DFT results

anatase (titania), hydrogen interstitial (Hᵢ), charge state +1
functional: r²SCAN
Bader charge on a single O atom at 1.0 Å from the defect centre: -1.32 e
average net Bader charge of 2 oxygen atoms at a distance of 2.1 Å from the defect centre: -1.18 e
average net Bader charge of 2 titanium atoms at a distance of 2.4 Å from the defect centre: 2.31 e
Bader charge on a single O atom at 2.5 Å from the defect centre: -1.18 e
Bader charge on a single Ti atom at 2.6 Å from the defect centre: 2.32 e
Bader charge on a single O atom at 2.7 Å from the defect centre: -1.17 e

reaction 33/5 Al3Sc(s) + ScCp3(g) → 99/20 Al4C3(s) + 1/20 Sc2C3(s) + 15/2 ScH2(s)
functional: rev-vdW-DF2
remark: this method missed its lab check, putting depositions too far uphill
E_elec(products) − E_elec(reactants): -9.76 eV
Gibbs reaction energy at 200 °C, all gases at 1 bar each: -9.31 eV
Gibbs reaction energy at 300 °C, all gases at 1 bar each: -8.86 eV
Gibbs reaction energy at 400 °C, all gases at 1 bar each: -8.41 eV

Σ33 (225)[1-10] symmetric tilt grain boundary in fcc Ag
functional: r²SCAN
remark: may include another fault beside the boundary; a lower structure may exist; may depend on the cell's size
minimum Ag-Ag distance: 2.67 Å

polar orthorhombic (Pca21) HfO2 with Al on 6.25% of the cation sites, Ce on 3.12% of the cation sites and compensating vacancies on 1.56% of the O sites, stress-free, one quasi-random Hf29Al2CeO63 cell, uniform polarization reversal with the polar and spacer layers swapping roles
functional: r²SCAN+rVV10
mean anion displacement relative to the cations: 0.502 Å
average dynamical charge per anion along the switching path: -1.94 e